DFT results

[rSCAN] fcc Kr in Fm-3m: electron band mass = 0.47 m_e; vs measured: electron mass 0.5 m_e (solid, from Wannier series of methyl iodide impurity, impurity absorption spectra)
[GFN1-xTB (tight binding)] tungsten diselenide (WSe₂) in P6̄m2, at 0.5 GPa: electron band mass = 0.59 m_e
[rVV10] C₆H₁₆O₁₄ in P1̄, -1.5% biaxial strain in the (001) plane: electron band mass = 0.67 m_e
[N12] ZrTiPt₂Si₂ in P4̄m2: electron band mass = 0.52 m_e
[PBEsol] β-TaNO, at 5 GPa: electron band mass = 0.75 m_e
[PBEsol] AlGaO₃ in C2/c: electron band mass = 0.32 m_e
[r2SCAN] iron trigallide (FeGa₃) in P4₂/mnm, +1.5% uniaxial strain along [100], other dimensions held: electron band mass = 1.00 m_e
[LDA] C₄H₅NO₄Se in P1̄ (remark: doubtful): electron band mass = 2.31 m_e